Formula, Space group, Case, Theory, Remark, Energy of substitution [eV]
Ta3NbC4, Pm-3m, "W substituting for Nb, 1 in 4", DFT (PBE), -, 1.6
W2CTa, R-3m, "In substituting for Ta, 1 in 7", DFT (r2SCAN), -, 0.4
ordered W0.25Mo0.75S2, "Imm2, no. 44", "Bi substituting for Mo (BiMo) (site 1 of 2), 1 out of 6", DFT-LDA, doubtful: it includes the strain energy of another functional's geometry, 6.8
anatase-type zirconia, -, "Ti substituting for Zr (TiZr), 1 out of 10", DFT (PBEsol), -, 1.3
GaIn2As2Sb, "P3m1, no. 156", "Te substituting for As (TeAs) (next to 4 In), 1 out of 8", DFT (PBE), -, 0.1
Ni4Fe, "C2/m, no. 12", "Ag substituting for Ni (AgNi), 1 out of 24", DFT (r2SCAN), doubtful: it includes the strain energy of another functional's geometry, 1.3
C (carbon), "I41/amd, no. 141", "substitutional P atom (PC), doped at 1 in 32, biaxially strained by -1% in the (001) plane", RPBE, doubtful: it includes the strain energy of another functional's geometry, 7.0
ordered Hf0.5Ti0.5O2, "P21212, no. 18", "Nb substituting for Ti (NbTi), 1 out of 4", DFT (PBEsol), -, 1.6
HfSiO4 (hafnium silicate), "F-43m, no. 216", "Ga substituting for Si (GaSi), 1 out of 4", DFT (PBEsol), doubtful, 6.2
ordered AlSe0.625S0.375, "Pm, no. 6", "Ge substituting for Al (GeAl) (site 7 of 8), 1 out of 16", DFT-LDA, doubtful: it includes the strain energy of another functional's geometry, 1.7
W2CuAl5, Cmmm, "Ni substituting for Cu, under +1.6% of biaxial strain in the (110) plane, 1 in 4", DFT (r2SCAN), doubtful: it includes the strain energy of another functional's geometry, 0.1
ordered Ga0.75Al0.25Sb, "Pmm2, no. 25", "Te substituting for Sb (TeSb) (next to 2 Al and 2 Ga), 1 out of 16", SevenNet-l3i5 (machine-learned potential), -, -0.2